HSE06 hybrid DFT predicts that Pb4O2F2IBr in Cmm2 has a mean distance from Br to its 20 nearest neighbours of 3.875 Å.